formula  symmetry  case  functional  remark  result
intermetallic LaYGa2  P4/mmm  (110) face, 10.2 Å film  optB88-vdW  -  average DOS within approximately ±0.2 eV of the Fermi level 0.701 states/eV per atom
vanadium hafnium niobium carbide (VHf2NbC4)  C2/m  -  GGA-PBEsol  -  average DOS within approximately ±0.2 eV of the Fermi level 0.392 states/eV per atom; G_Hill 202.1 GPa; polycrystalline Young's modulus (Hill) 488.7 GPa; Poisson's ratio νH in the Hill approximation 0.209; longitudinal sound velocity vl (polycrystalline) 7.291 km s⁻¹; polycrystalline shear wave velocity 4.424 km s⁻¹
SrNiAl2  R-3m  (11-20) surface, 12.5 Å film  OFR2  -  average DOS within approximately ±0.2 eV of the Fermi level 0.717 states/eV per atom
Zr6B2CS3  C2/m  (100) surface, 22.5 Å film  BEEF-vdW  -  average DOS within approximately ±0.2 eV of the Fermi level 0.340 states/eV per atom
chromium tantalum carbide (Cr2Ta2C3)  C2/m  (110) face, 8.6 Å film  r²SCAN  -  average DOS within approximately ±0.2 eV of the Fermi level 0.695 states/eV per atom
intermetallic CaIn3Bi2  C2/c  (110) face, 11.2 Å film  MS-B86bl  -  average DOS within approximately ±0.2 eV of the Fermi level 0.292 states/eV per atom
Ag4Al3  Immm  (100) surface, 6.1 Å film  DFT-LDA  doubtful  average DOS within approximately ±0.2 eV of the Fermi level 0.400 states/eV per atom
La4Br5Cl  C2/m  (010) face, 8.0 Å film  WC  -  average DOS within approximately ±0.2 eV of the Fermi level 0.874 states/eV per atom
hafnium zirconium vanadium sulfide (HfZrV2S8)  C2/m  atomically thin sheet, 2 layers  rVV10  -  average DOS within approximately ±0.2 eV of the Fermi level 0.318 states/eV per atom; spin polarization P close to the Fermi level 99.32 %; highest spin moment of any atom 0.999 Bohr magnetons
intermetallic TaCu2Al  P4mm  (110) face, 4.0 Å film  WC  -  average DOS within approximately ±0.2 eV of the Fermi level 0.725 states/eV per atom
TaHf2Se3Te3  Cm  atomically thin sheet, 1 layer  TM  -  average DOS within approximately ±0.2 eV of the Fermi level 0.400 states/eV per atom
intermetallic V8Cr  I4/mmm  (101) face, 8.4 Å film  GGA-PBEsol  -  average DOS within approximately ±0.2 eV of the Fermi level 1.459 states/eV per atom
Nb2Rh  I4/mcm  -  GGA-PBEsol  -  average DOS within approximately ±0.2 eV of the Fermi level 0.806 states/eV per atom
TiZr2Se3Te3  Cm  atomically thin sheet, 1 layer  r²SCAN+D3(BJ)+SOC  -  average DOS within approximately ±0.2 eV of the Fermi level 0.246 states/eV per atom
In3Se2S2  C2/m  (001) face, 19.9 Å film  MS-B86bl  -  average DOS within approximately ±0.2 eV of the Fermi level 0.204 states/eV per atom
intermetallic Sr2Au  Pnnm  (001) face, 9.0 Å film  r²SCAN  -  average DOS within approximately ±0.2 eV of the Fermi level 0.679 states/eV per atom
intermetallic TiTaWAl  P4mm  (110) face, 6.9 Å film  MS-PBEl  -  average DOS within approximately ±0.2 eV of the Fermi level 0.934 states/eV per atom
Ag8P  I4/mmm  (110) surface, 12.1 Å film  HSE  -  average DOS within approximately ±0.2 eV of the Fermi level 0.247 states/eV per atom
TiAgIn  -  (11-20) film, about 9 Å thick  HSE  -  average DOS within approximately ±0.2 eV of the Fermi level 0.674 states/eV per atom
scandium tantalum niobium carbide (Sc3Ta2NbC6)  -  film, in (010) orientation,, about 14 Å thick ({11-20} on the underlying hexagonal axes)  r²SCAN  -  average DOS within approximately ±0.2 eV of the Fermi level 0.214 states/eV per atom
Ti4TaRu3Cu2  R3m  -  optPBE-vdW  -  average DOS within approximately ±0.2 eV of the Fermi level 0.652 states/eV per atom
intermetallic SrScSn  P4/nmm  (100) face, 4.8 Å film  MS1  -  average DOS within approximately ±0.2 eV of the Fermi level 1.632 states/eV per atom
intermetallic BaNiGa2  R-3m  (10-10) face, 6.0 Å film  WC  doubtful  average DOS within approximately ±0.2 eV of the Fermi level 0.798 states/eV per atom
palladium telluride (Pd8Te)  I4/mmm  (110) face, 11.7 Å film  r²SCAN  -  average DOS within approximately ±0.2 eV of the Fermi level 1.057 states/eV per atom